DFT results

| formula | symmetry | system | method | calculated widest DOS gap near the Fermi level EF [eV] | calculated energy of the lowest unoccupied state relative to the highest occupied state [eV] |
|---|---|---|---|---|---|
| ordered PbS0.75Te0.25 | Cm | neutral H interstitial (H_i), 32 atoms/cell | r2SCAN | 0.397 | 0.000 |
| InBiO3 | R3c | - | DD-r2SCANH | 4.826 | 4.826 |